Computed values

BaCoTaO5(110) [#15], 10.6 Å film | PBEsol | magnetization M: 0.50 μ_B/atom
LiBa2RuO6(110) [#225], 11.3 Å film | optB88-vdW | magnetization M: 0.08 μ_B/atom
CrIr(11-20) [#187], 4.0 Å film | r2SCAN (remark: doubtful: the cells may be in different spin or electronic states, so their differences needn't come from the stated change) | magnetization M: 2.06 μ_B/atom
Ni4ZnO5(001) [#71], 7.3 Å film | r2SCAN (remark: not the ground state) | magnetization M: 0.78 μ_B/atom
FeCo3Ni3(10-10) [#176], 11.3 Å film | HSE06 | magnetization M: 1.60 μ_B/atom
Mn5Fe2Ni3(110) [#123], 4.0 Å film | r2SCAN | magnetization M: 2.87 μ_B/atom
Gd3YCu2O8 [#38] | HSE06 (remark: doubtful) | magnetization M: 1.50 μ_B/atom
CsK2OsO4(100) [#119], 12.8 Å film | r2SCAN | magnetization M: 0.12 μ_B/atom
TiMn2O6 [#162] | r2SCAN+rVV10 (remark: not the ground state) | magnetization M: 0.67 μ_B/atom
LaFeSn3(100) [#107], 9.3 Å film | r2SCAN | magnetization M: 0.35 μ_B/atom
CoNi2Zn(100) [#139], 3.5 Å film | HSE12 (remark: doubtful: the cells may be in different spin or electronic states, so their differences needn't come from the stated change) | magnetization M: 0.94 μ_B/atom
Na2SrCoO4 [I-4], (100) surface, 8.5 Å film | r2SCAN | magnetization M: 0.38 μ_B/atom
Zr2CrZn(110) [#123], 6.9 Å film | BEEF-vdW | magnetization M: 0.43 μ_B/atom
Ni5Ge(110) [#67], 4.0 Å film | PBEsol | magnetization M: 0.32 μ_B/atom
Tl2ReCl6(111) [#225], 16.9 Å film | r2SCAN (remark: not the ground state) | magnetization M: 0.33 μ_B/atom
Y6MnSn2(10-10) [#189], 7.0 Å film | HISS | magnetization M: 0.04 μ_B/atom
Co2NiCu3 [#156] | vdW-DF-cx | magnetization M: 0.62 μ_B/atom
ZrFe4SiGe [Cmmm] | HISS | magnetization M: 1.62 μ_B/atom
Ru2Co3Ni9Zn2 [Fmm2] | PBEsol | magnetization M: 0.28 μ_B/atom
Hf2Fe3Sn [#194] | r2SCAN+SOC | magnetization M: 0.76 μ_B/atom
HfTaV [P3m1] | PBEsol | magnetization M: 0.14 μ_B/atom
Hf5Fe4Zn [P4/mmm], (110) surface, 6.6 Å film | HSE06 | magnetization M: 0.31 μ_B/atom
Fe3Ir8(100) [#12], 8.1 Å film | r2SCAN | magnetization M: 0.96 μ_B/atom
MnZnF4 [P21/c], (010) surface, 7.2 Å film | PBEsol (remark: not the ground state) | magnetization M: 0.83 μ_B/atom